HSE06 hybrid DFT predicts that tetragonal Tl4RbF5 (I4/m, no. 87) has a calculated band gap of 3.7 eV.
r2SCAN meta-GGA predicts that ThRhAl2 (Cmcm) has a total magnetic moment per atom of 0.0 μB per atom.